Simulation summary

Q: What does r²SCAN+rVV10 give for a P atom (in Cl2P; bonded to 2 Cl, and to O and Ir of the surface) of reacted PCl3 (split into Cl2P (on Ir and O) and Cl (on Ir)) on Ir(111) with a quarter monolayer of O adsorbed at fcc hollows in a (2×2) pattern (coverage 0.98 per nm²) (remark: other products may be lower)?
A: The P-Cl bond length (min) is 2.01 Å, the max. P-Cl bond distance is 2.18 Å, the r(P_ads–O_surf) is 1.53 Å, the r(P_ads–Ir_surf) is 2.23 Å and the height z (z = 0 at the top heavy atom of the adsorbate-free surface) is 0.9 Å.

Task: estimate the r²SCAN+rVV10 result for a P atom (in Cl2P; bonded to 2 Cl, and to O of the surface) of reacted PCl3 (split into Cl2P (on O) and HCl (with H from the slab, with no bond to the surface)) on OH-terminated amorphous Al2O3 (7.2 OH nm⁻²) (coverage 0.90 per nm²) (remark: one small patch, and a learned potential made the glass; the surface is metastable, as it has a lower form; other products may be lower).
Answer: P-Cl bond length (min) 2.13 Å, max. P-Cl bond distance 2.15 Å, r(P_ads–O_surf) 1.54 Å and height z (z = 0 at the top heavy atom of the adsorbate-free surface) 0.8 Å